## TaN(001)/a-Al2O3/TaN(001) stack, model's 19 Ta atoms bonded to five N and one O in the electrode in a stack
PBEsol on r2SCAN geometries results
remark: atoms' shifts narrowly missed their lab check; one small model of the interface; the stack has a lower, rebuilt form
mean initial-state Ta 4f binding-energy shift (relative to the mean line inside the electrode): 0.08 eV
lowest initial-state Ta 4f binding-energy shift (relative to the mean line inside the electrode): -0.16 eV
highest initial-state Ta 4f binding-energy shift (relative to the mean line inside the electrode): 0.44 eV

## surface reaction CH2NH2* → CHNH2* + H* over θ-CuAl2(101) (Al/Cu termination)
r2SCAN+rVV10//rev-vdW-DF2 results
remark: not checked against measurements
reaction energy (each species adsorbed separately): 0.48 eV

## bare monoclinic WO3(001), ordered monolayer of the phosphonic acid C11H23O3P (R-PO(OH)2 → RPO3H* + H*, R = undec-10-enyl, H* on a surface anion), 1.84 molecules per nm², 1 per cell
optB88-vdW on rev-vdW-DF2 geometries results
remark: this kind of calculation missed its lab check; such changes were mostly too negative; protons moved, so the layer isn't quite the equation's product
change in work function on coating (the step in the vacuum level, with no band bending): -1.00 eV

## hydroxylated α-Al2O3(0001), with 15.3 bridging OH per nm², then modified (added HCl: 0.7 per nm²), recoil ejection of Cl from the surface, kick along the outward normal to the Cl atom, which has no covalent bonds to the surface and is outermost, 1.37 nm² cell at 0 K
r2SCAN molecular dynamics results
remark: not checked against measurements
outward kinetic energy left to the Cl once it has escaped (estimated after a recoil of 6.084 eV): 0.29 eV
outward kinetic energy left to the Cl once it has escaped (estimated after a recoil of 8.034 eV): 2.27 eV